{"formula": "vanadium at the Σ3 (112)[1-10] symmetric tilt grain boundary in fcc copper", "case": "solute on the most highly compressed Cu site, 0.63 nm² of boundary per solute atom", "xc": "DFT (r2SCAN)", "remark": "this method missed its lab check", "impurity segregation energy with respect to the substitutional position in bulk Cu (negative = attractive) [eV]": 0.27}
{"formula": "In at the Cu(111)/Al-terminated wurtzite AlN(0001) coincidence interface", "case": "substitution at the most open Cu site, coverage one solute per 0.72 nm², 13 and 9 surface cells matched, relative rotation 13.9°, AlN strained -2.2% and -2.2%", "xc": "DFT (r2SCAN)", "remark": "not checked against measurements; an idealized interface, with no sites tried inside the AlN", "impurity segregation energy with respect to the substitutional position in bulk Cu (negative = attractive) [eV]": -0.22}